According to r²SCAN, InSc₂Se₄ (space group Cmcm) has a mass per unit volume of 5.19 g/cm^3, an E_hull (compound itself excluded from the hull) of 110 meV/atom, a cohesive energy of 4.43 eV/atom and a D(E_F) of 0.29 per eV per atom. According to vdW-DF3-opt2, BeNNa (space group R3m) has a mass per unit volume of 2.39 g/cm^3 and an E_hull (compound itself excluded from the hull) of 128 meV/atom.